compound & space group & case & theory & result \\
\hline
hexagonal As1 Mn2 Te1(10$\bar{1}$1) surface & P$\bar{6}$m2 & slab: large & the study of adsorption in BEEF-vdW (on RPBE's structures) & spread of the adsorption energy of O over BEEF-vdW's ensemble 0.13 eV \\
hexagonal Ir3 V1(0001) surface & P6$_3$/mmc & slab: large & the study of adsorption in BEEF-vdW (on RPBE's structures) & spread of the adsorption energy of O over BEEF-vdW's ensemble 0.18 eV; spread of the adsorption energy of CO over BEEF-vdW's ensemble 0.15 eV; spread of the adsorption energy of O less that of CO over BEEF-vdW's ensemble 0.27 eV \\
Hf2ZrAlN & Cmcm & (130) surface & the study of adsorption in BEEF-vdW (on RPBE's structures) & spread of the adsorption energy of O over BEEF-vdW's ensemble 0.28 eV \\
monoclinic Al1 Fe3 Pt5(001) surface & C2 & slab: large & the study of adsorption in BEEF-vdW (on RPBE's structures) & spread of the adsorption energy of O over BEEF-vdW's ensemble 0.20 eV \\
MgPtSn & F-43m & (111) surface, slab: large & the study of adsorption in BEEF-vdW (on RPBE's structures) & spread of the adsorption energy of O over BEEF-vdW's ensemble 0.75 eV; spread of the adsorption energy of CO over BEEF-vdW's ensemble 0.19 eV; spread of the adsorption energy of O less that of CO over BEEF-vdW's ensemble 0.92 eV \\
orthorhombic Au2 Hg2 In1 Pd9 Sb2(010) surface & Cmmm & - & the study of adsorption in BEEF-vdW (on RPBE's structures) & spread of the adsorption energy of O over BEEF-vdW's ensemble 0.19 eV; spread of the adsorption energy of OOH over BEEF-vdW's ensemble 0.28 eV; spread of the adsorption energy of O less that of OOH over BEEF-vdW's ensemble 0.14 eV \\
tetragonal Mg1 Pt2 Sn3(112) surface & I$\bar{4}$2d & slab: large & the study of adsorption in BEEF-vdW (on RPBE's structures) & spread of the adsorption energy of O over BEEF-vdW's ensemble 0.33 eV; spread of the adsorption energy of CO over BEEF-vdW's ensemble 0.13 eV; spread of the adsorption energy of O less that of CO over BEEF-vdW's ensemble 0.40 eV \\
1T-tantalum(IV) selenide(0001) surface & P$\bar{3}$m1 & slab: large & the study of adsorption in BEEF-vdW (on RPBE's structures) & spread of the adsorption energy of O over BEEF-vdW's ensemble 0.11 eV; spread of the adsorption energy of OOH over BEEF-vdW's ensemble 0.30 eV; spread of the adsorption energy of O less that of OOH over BEEF-vdW's ensemble 0.19 eV \\
LuScAs2 & R-3m & (10-14) surface, slab: large & the study of adsorption in BEEF-vdW (on RPBE's structures) & spread of the adsorption energy of O over BEEF-vdW's ensemble 0.30 eV \\